Simulation summary

PBE predicts that RuCoPdNiSi<sub>8</sub> (#8) (remark: doubtful: the cell and its end members may not have kept one structure) has an energy of mixing from RuCo2NiSi8 and RuPd2NiSi8 in the Cm structure of 0.815 meV/atom.